DFT results

Calculations on a Mn dopant on a Hf site (Mn_Hf) in monoclinic HfO2 [P21/c] (charge 0, spin 3/2, about C1 symmetry, nucleus: Mn with 6 O at 1.84 to 2.16 Å, part of the defect and with the most spin) with HSE (remark: transition-metal guests' couplings missed their lab check; the orbital term is left out, and may be large) yield a ⁵⁵Mn isotropic hyperfine coupling constant of -125 MHz and a ⁵⁵Mn anisotropic hyperfine coupling b (A∥ = a + 2b) of 4.98 MHz.